Computed values

At the scalar-relativistic ωB97M-V level, a pair of neutral Mn and Sn atoms in vacuum (lowest electronic state found, spin-unrestricted) (remark: unlike r2SCAN's) shows a net number of unpaired spins (1 Å apart) of 3, a net number of unpaired spins (1.2 Å apart) of 1, a net number of unpaired spins (1.4 Å apart) of 1, a net number of unpaired spins (1.5 Å apart) of 3 and a net number of unpaired spins (1.6 Å apart) of 3.
At the r2SCAN level, an N vacancy near the interface of Si<sub>3</sub>N<sub>4</sub> on the polar faces of GaN (6.0 Å into the GaN from interface 2, the N face, (000-1), of GaN against Si3N4, total charge +2, reaction: H in the N vacancy → the vacancy + H on a nearby anion) (remark: one path at one site in one model; the products have a lower arrangement; not checked against measurements) shows a reverse barrier of 0.79 eV and a reaction energy (final less initial state) of 1.41 eV.
At the r2SCAN-D4//PBE0-D3(BJ) level, the gas-phase reaction MoEt6 + H2O → MoEt5(OH) + C2H6 (remark: not checked against measurements) shows a reaction enthalpy at 298 K of -139.1 kJ/mol.
At the HSE06 level, the hydrogen-antimony pair (H<sub>i</sub>–Sb<sub>Si</sub>) in zinc-blende Si<sub>0.5</sub>Ge<sub>0.5</sub> (an ordered alloy, net spin 0 μB at charge +2 and 1 μB at charge +1, in a metastable form at charge +1) (remark: one charge is never the lowest (negative U); the pair isn't bound at some charges) shows a mass-weighted displacement ΔQ between the charge states (+2/+1) of 1.19 amu^½ Å and a largest displacement of an atom between the charge states (+2/+1) of 0.12 Å.
At the HSE06-D3(BJ)//r2SCAN+rVV10 level, the reaction O-GaEt2* + H2O + H2O → O-GaEt(OH)* + C2H6 + H2O (co-reactant's ligand exchange; following O-H* + GaEt3 → O-GaEt2* + C2H6; the grafted Ga is bonded to one O and one OH of the surface) on SiO<sub>2</sub>(101) surface (α-cristobalite) bearing 4.9 OH/nm² as single silanols (1.63 nm² cell) (remark: not checked against measurements) shows a co-adsorption energy of both molecules before reaction (negative if bound) of -1.50 eV, a reaction energy (from the separated reactants to the separated products) of -0.67 eV, a reaction energy (from the separated reactants to the separated products, at the best site found) of -1.11 eV, a reaction energy (from the separated reactants to the adsorbed products, before desorption) of -1.10 eV and a desorption energy of both gaseous products of 0.43 eV.
At the B2GP-PLYP-D3(BJ)//ωB97X-D3(BJ) level, the gas-phase dissociative electron attachment e⁻ + AlMe(nBu) → AlMe + nBu⁻ (remark: not checked against measurements) shows a thermochemical threshold energy at 0 K of 1.77 eV.
According to harmonic transition-state theory on optB88-vdW//rev-vdW-DF2, the reaction Ru(acac)3* → Ru(CH3C(O)CHC(CH2)O)(acac)2* + H* on Ru(0001) precovered with 3.8 NH per nm² (1.59 nm² cell, acac: acetylacetonate) (remark: the same calculation in rev-vdW-DF2 missed its lab check on clean surfaces' barriers; may be too fast, as any rise to the separated fragments isn't counted) has a log10 of the forward rate constant in s⁻¹ (200 °C) of 12.0, a log10 of the forward rate constant in s⁻¹ (300 °C) of 12.2 and a log10 of the forward rate constant in s⁻¹ (400 °C) of 12.4.
At the r2SCAN-D4//ωB97X-D3(BJ) level, the gas-phase ion-pair formation e⁻ + ZrCl4(NHMe2) → ZrCl3(NHMe2)⁺ + Cl⁻ + e⁻ (remark: not checked against measurements) shows a thermochemical threshold energy at 0 K of 7.06 eV.
According to r2SCAN+rVV10, a shorted capacitor of wurtzite Al0.67Sc0.33N (0001) between Al(111) electrodes (8 cation planes thick, ordered alloy with zigzag chains of the rarer cation, fcc Al strained to fit the film, abrupt single-domain model, with 1/3 O added for each outermost cation at its top interface, polarized toward the top interface, planes counted from the interface that the polarization points away from) (remark: not checked against measurements; an electrode reconstructed) has a density of states at the Fermi level in cation plane 7 of 0.0059 per eV per cation and a density of states at the Fermi level in cation plane 8 of 0.050 per eV per cation.
At the detailed balance with unit sticking on r2SCAN+rVV10//rev-vdW-DF2 level, surface-bound cyclo-CH(SiCl<sub>3</sub>)CHCHCHCH on Si-terminated, (210)-oriented TiSi (unit cell with b < c < a) (remark: the same calculation in rev-vdW-DF2 missed its lab check on binding energies) shows a log10 of the desorption rate constant in s⁻¹ (200 °C) of 7.1, a log10 of the desorption rate constant in s⁻¹ (300 °C) of 8.9 and a log10 of the desorption rate constant in s⁻¹ (400 °C) of 10.1.
At the LDA level, wurtzite AlN alloyed with Ca and Hf at 8.33% and 8.33% of the cation sites, respectively ((0001) film at -1% biaxial strain, one quasi-random Al40Ca4Hf4N48 cell, single domain) (remark: not checked against measurements) shows a piezoelectric constant e33 of 1.65 C/m², a piezoelectric constant e31 of -0.74 C/m², a piezoelectric constant e15 of -0.46 C/m² and a piezoelectric constant e31,f of a clamped film of -1.43 C/m².
At the HSE06 level, the vacancy-phosphorus pair (VC–PSi) in 3C-SiC (F-43m) (in its lowest form at each charge) (remark: not checked against measurements) shows a lowest principal value of the elastic dipole (positive if it expands the crystal) (charge 0) of -19.3 eV, a middle principal value of the elastic dipole (positive if it expands the crystal) (charge 0) of -2.1 eV and a highest principal value of the elastic dipole (positive if it expands the crystal) (charge 0) of 11.6 eV.
According to transition-state theory on rev-vdW-DF2//r2SCAN+rVV10, the reaction Si-H* + Ru(dmpd)2 → Si-Ru(dmpd)* + Hdmpd (with further changes of bonds; Ru(dmpd)2 = bis(2,4-dimethylpentadienyl)ruthenium) on Si(100)-(2×1), with one H on each dimer atom (1.18 nm² cell, gas at 10 Pa) (remark: this method missed its lab check on sticking probabilities; a lower path may exist; crowded by its periodic images; other bonds change too; the saddle may be that of another motion; with estimated vibrations) has a log10 of the net rate per site in s⁻¹, ignoring competing reactions (150 °C) of -13.1, a log10 of the net rate per site in s⁻¹, ignoring competing reactions (250 °C) of -11.3, a log10 of the net rate per site in s⁻¹, ignoring competing reactions (350 °C) of -10.1 and a log10 of the net rate per site in s⁻¹, ignoring competing reactions (450 °C) of -9.2.
At the r2SCAN+SOC level, fcc Ca (remark: not checked against measurements) shows a ballistic conductance per area (across the (001) plane) of 0.618 ×10¹⁵ S/m², a ballistic conductance per area (across the (110) plane) of 0.582 ×10¹⁵ S/m², a ballistic conductance per area (across the (111) plane) of 0.576 ×10¹⁵ S/m² and a ballistic conductance per area (mean over all planes) of 0.590 ×10¹⁵ S/m².
At the DD-RSH-CAM level, H on O's site in Si2ON2 (Cmc21) (remark: the carriers may be the host's own; a charge may not be stable; this method missed its lab check on levels) shows a zero phonon line (hole capture at charge 0) of 4.87 eV, a relaxation energy (hole capture at charge 0) of 0.93 eV, a mean phonon energy (hole capture at charge 0) of 96 meV, a lower bound on the Huang Rhys factor (hole capture at charge 0) of 9.6, a classical barrier to nonradiative capture (hole capture at charge 0) of 4.18 eV and an emission peak if radiative (hole capture at charge 0) of 3.94 eV.
At the DD-RSH-CAM level, substitutional scandium on the tungsten site (ScW) in 2H-WS<sub>2</sub> (P6<sub>3</sub>/mmc) shows a distance from the Sc atom to its nearest neighbour, S (charge -1) of 2.47 Å, a displacement of the Sc atom from the lattice site (charge -1) of 0.01 Å, a distance from the Sc atom to its nearest neighbour, S (charge -2) of 2.47 Å and a displacement of the Sc atom from the lattice site (charge -2) of 0.01 Å.
At the LAK ΔSCF on r2SCAN geometries level, a Zn atom (neighbours O at 1.92, 1.95, 1.96 and 2.00 Å; nearest metal Zn at 2.80 Å) in amorphous phase of In-Ga-Zn-O with 3:1:2 cation stoichiometry (defect-free, quenched sample 4) (remark: not checked against measurements; a learned potential made the glass) shows a core-level Zn 2p binding-energy shift (relative to its element's mean in the defect-free film) of -0.13 eV.
At the transition-state theory on rev-vdW-DF2//r2SCAN+rVV10 (no better than guessing on published processes) level, the initial uptake of tricarbonyl(trimethylenemethane)ruthenium after the inhibitor butanal (100 Pa; a full layer wherever it stays) on bare W(110) versus amorphous SiO2 with 4.1 OH per nm² (precursor at 10 Pa) (remark: this method missed its lab check on sticking probabilities; first steps on ideal surfaces, not a film's selectivity; one patch of a glass that a learned potential made; the limits are for a further step that takes 1 s or no time; the reference surface relaxed to a lower form; the slab has a lower form; this approach missed its lab check on selectivity; uptake on W(110) is rough) shows a lower limit of log10 of the uptake rate on W(110) over that on SiO2 (250 °C) of -12.5, a lower limit of log10 of the uptake rate on W(110) over that on SiO2 (350 °C) of -12.9, a upper limit of log10 of the uptake rate on W(110) over that on SiO2 (250 °C) of -6.8 and a upper limit of log10 of the uptake rate on W(110) over that on SiO2 (350 °C) of -3.9.
According to ωB97M-V/C-PCM//B3LYP-D4, the B-O bond-breaking reaction of water with the borosilicate glass model B(OH)<sub>2</sub>-OSi(OH)<sub>3</sub> in aqueous solution (aided by H<sub>2</sub>SO<sub>4</sub>) (3 further explicit waters, etchant at 1 mol/L, its parts already together, associative path) (remark: this method missed its lab check; the change with temperature is unreliable) has a log10 of the Eyring rate per bond in s⁻¹ (80 °C, 1 mol/L of preassociated etchant) of 1.5 and a log10 of the Eyring rate per bond in s⁻¹ (160 °C, 1 mol/L of preassociated etchant) of 1.6.
At the HSE06 (relaxed in HSE06) level, H_i defect in amorphous In-Ga-Zn oxide, cation ratio In:Ga:Zn = 4:1:1 (remark: a learned potential made the glass; not checked against measurements; the RPA puts such levels lower in energy; some of its traps are shallow in r2SCAN, and may ionise in a larger cell) shows a standard deviation over sites of the transition level (+1/-1) of 0.20 eV and a standard deviation over sites of the transition level (+1/-1, after any downhill hop at each charge) of 0.19 eV.
At the ωB97X-D3(BJ) level, gaseous Ti(O)H2 (name: dihydridooxotitanium) shows a Ti-O distance of 1.580 Å, a Ti-H distance (center to ligand) of 1.723 Å, a H-Ti-H angle of 118 degrees and a H-Ti-O angle of 109 degrees.
At the ωB97X-D3(BJ) level, gaseous HfCl(NMe2)2⁻ (singlet, anion of: chlorobis(dimethylamido)hafnium) shows a zero-point energy of 4.425 eV.
At the r2SCAN with half a core hole level, an O atom (neighbours Zn at 2.01 Å (which has 4 O), In at 2.14 Å (5 O), In at 2.23 Å (5 O), In at 2.32 Å (6 O)) in amorphous phase of In-Ga-Zn-O with 5:1:6 cation stoichiometry (defect-free, quenched sample 4, 1 eV broadening, energy scale calibrated to ZnO's measured peak) (remark: not checked against measurements; a learned potential made the glass) shows a peak cross-section of the O K-edge absorption (1st of 2 peaks) of 1.00 Mb and a peak cross-section of the O K-edge absorption (2nd of 2 peaks) of 1.26 Mb.
At the r2SCAN+rVV10 level, a free-standing (100) film of 6 cation layers cut from monoclinic (P21/c) ZrO2 (with 1 H2O taken up on each face per 28 Å² cell) (remark: not checked against measurements) shows a spacing between cation layers 1 and 2 (counted from the surface, mean of both faces) of 2.269 Å, a spacing between cation layers 2 and 3 (counted from the surface, mean of both faces) of 2.806 Å and a spacing between cation layers 3 and 4 (counted from the surface, mean of both faces) of 2.262 Å.